{"formula": "AlIn2Cs2", "sg": "Immm", "xc": "r2SCAN+rVV10", "mean atomic volume [A^3/atom]": 37.2}
{"formula": "OsLa4", "sg": "I41/amd", "xc": "DFT-LDA", "theoretical energy gap [eV]": 0.00}
{"formula": "Zr3HfLiNaN6", "sg": "P3112", "xc": "DFT (PBEsol)", "compression modulus [GPa]": 180}
{"formula": "TiSn2O6", "sg": "P-421m", "xc": "hybrid DFT (HSE06)", "total magnetic moment per atom [μB per atom]": 0.00}
{"formula": "ZrSc3P4", "sg": "Cmmm", "xc": "DFT (r2SCAN)", "theoretical energy gap [eV]": 0.00}
{"formula": "apatite-type Ca5V3O13H", "sg": "P63", "case": "nonmagnetic calculation", "xc": "r2SCAN+U", "enthalpy of formation [eV per atom]": -2.95}
{"formula": "In2Pr5As4", "sg": "I4/mmm", "case": "(001) surface", "xc": "DFT (r2SCAN)", "remark": "on the Pr side of (001), next to In and Pr", "E_ads(dissociated H2, adjacent fragments, r2SCAN) [eV]": -0.72}
{"formula": "InSiS", "sg": "R-3m", "xc": "optB86b-vdW", "enthalpy of formation [eV per atom]": -0.34}
{"formula": "SmVO3", "sg": "Pnma", "xc": "r2SCAN+U", "compression modulus [GPa]": 193}
{"formula": "MgAl6O10", "sg": "Cm", "xc": "r2SCAN+U, scaled to measurement", "Mn²⁺ emission energy (r2SCAN+U) [eV]": 2.38}
{"formula": "BaCa8Ga9Ta3Si6O42", "sg": "C2", "xc": "r2SCANh", "total magnetic moment per atom [μB per atom]": 0.00}
{"formula": "La3AsSe3", "sg": "R3c", "xc": "hybrid DFT (HSE06)", "theoretical energy gap [eV]": 1.43}
{"formula": "Zr7AgGa2", "sg": "P4/mmm", "xc": "DFT (PBEsol)", "total magnetic moment per atom [μB per atom]": 0.00}
{"formula": "Ca4SnSe2S3", "sg": "R-3m", "xc": "DD-r2SCANH with spin-orbit coupling", "lowest direct band-to-band transition energy minus band gap in DD-r2SCANH [eV]": 0.35}
{"formula": "WAl2O6", "sg": "Pnma", "case": "(100) surface", "xc": "DFT (r2SCAN)", "E_surf [J/m^2]": 1.01}
{"formula": "Sc9K2Te12", "sg": "P-31m", "xc": "r2SCAN+rVV10", "mean atomic volume [A^3/atom]": 29.9}